Calculated properties

With harmonic transition-state theory on optB88-vdW//rev-vdW-DF2, we obtain for H transfer from adsorbed CH3CH(CH2)NC(CH2)NCH(CH3)CH3 to the Ni/Si-terminated NiSi(010) surface (unit cell with b < a < c) to give CH3CH(CH3)NC(CH2)NCH(CH2)CH2* and H* (remark: the same calculation in rev-vdW-DF2 missed its lab check on barriers; the surface itself rearranges) a log10 of the forward rate constant in s⁻¹ (200 °C) of 2.6, a log10 of the forward rate constant in s⁻¹ (300 °C) of 4.4 and a log10 of the forward rate constant in s⁻¹ (400 °C) of 5.6.
With optB88-vdW//rev-vdW-DF2, we obtain for Ru(acac)2(CO)2* → Ru(CH3C(O)CHC(CH2)O)(acac)(CO)2* + H* (acac = acetylacetonate) on Ru(10-15) with a preadsorbed NH layer of 5.9 per nm² (1.69 nm² cell, acac: acetylacetonate) (remark: the same calculation in rev-vdW-DF2 missed its lab check on clean surfaces' barriers; the search may have missed a lower arrangement of the layer) an activation barrier from the adsorbed reactant of 0.87 eV and an energy of the transition state relative to the gas-phase reactant of -1.50 eV.
Calculations on tetragonal HfO2:Y,Ta (P42/nmc, 6.25% Y and 6.25% Ta relative to all cations) (in-plane cell vectors of the polar phase's (001) plane scaled by -2% biaxial strain, own orientation of lowest energy, one special quasi-random Hf28Y2Ta2O64 cell) with HSE06 on r2SCAN+rVV10 geometries (remark: the same calculation in r2SCAN+rVV10 missed its lab check; the tetragonal cell is distorted, and is tetragonal only on average) yield an energy relative to the polar Pca21 film of 25.3 meV per formula unit.
With PBE0-D3(BJ)//ωB97X-D3(BJ), we obtain for the gas-phase protolysis BCl2OCH3 + CH3OH → BCl(OCH3)2 + HCl (remark: the same calculation in ωB97M-V missed its lab check on activation energies) an activation enthalpy at 298 K (from separated reactants, singlet path) of 16.2 kJ/mol.
With r²SCAN, we obtain for Sn substituting for Ni at the Σ3 (111)[1-10] symmetric tilt grain boundary in CsCl-type NiAl (GB solute coverage = 7.04 atoms nm⁻²) (remark: the solute changed the boundary's structure) a shortest Sn-Ni distance of 2.53 Å, a shortest Sn-Al distance of 2.87 Å, a Bader charge of the Sn solute of -0.12 e and an expansion normal to the boundary, relative to the clean one of 1.18 Å.
With r2SCAN on HSE06 geometries, we obtain for the Fe_Ga-Zn_Ga associate in wurtzite gallium nitride (charge -1, spin 5/2, about Cs symmetry, nucleus: Ga with 4 N at 1.94 to 1.95 Å, 3.19 Å from the atom with the most spin, mean of 2 alike, the higher in isotropic coupling's size of 2 such) a quadrupole coupling eQVzz/h of ⁶⁹Ga of 1.69 MHz and a net spin on the atom (in its Voronoi cell) of 0.009 electrons.
With HSE06, we obtain for Ca on Sn's site in rutile SnO2 (space group P42/mnm) (charge 0, spin 1, about C2v symmetry, nucleus: Sn with 6 O at 2.06 to 2.07 Å, 3.63 Å from the atom with the most spin, mean of 2 alike) a net spin on the atom (in its Voronoi cell) of 0.000 electrons.
Calculations on the Sn_Si-Zn_Si associate in diamond cubic silicon (total spin moment of 0 μB in the 0 charge state and 1 μB in the -1 charge state) with HSE06 yield a transition level above valence band (0/-1) of 0.46 eV and a transition level below conduction band (0/-1) of 0.68 eV.